DFT results

Within r²SCAN ΔSCF on r²SCAN+rVV10 geometries, an O atom (bonded to C and Si; accepting an H bond from O; one of 3 alike) of intact adsorbed (3-aminopropyl)triethoxysilane on dehydrated a-SiO₂ surface carrying free OH groups (1.4 per nm²) alongside strained, exposed Si atoms (coverage 0.69 per nm²) (remark: its lab check passed, but had no case like this; one small patch, and a learned potential made the glass; the surface is metastable, as it has a lower form) is found to have a core-level O 1s binding energy (from the vacuum level of the adsorbate-free surface, calibrated to one measured line) of 538.19 eV, a core-level O 1s binding-energy shift (relative to the substrate's own line) of 0.02 eV, an initial-state part of the O 1s shift (relative to the substrate's own line) of 0.27 eV and a final-state (screening) part of the O 1s shift (relative to the substrate's own line) of -0.25 eV.
Within HSE06 ΔSCF on r²SCAN+rVV10 geometries, a surface O atom (bonded to 3 Hf, and to Ga of the adsorbate; 3.2 Å below the adsorbate-free surface's top heavy atom) beside intact adsorbed GaMe3 on amorphous HfO₂ with 6.7 F atoms/nm² (coverage 0.84 per nm²) (remark: its lab check passed, but had no case like this; one small patch, and a learned potential made the glass; the surface is metastable, as it has a lower form) is found to have a core-level O 1s binding energy (from the vacuum level of the adsorbate-free surface, calibrated to one measured line) of 536.30 eV and a core-level O 1s binding-energy shift (relative to the substrate's own line) of 0.67 eV.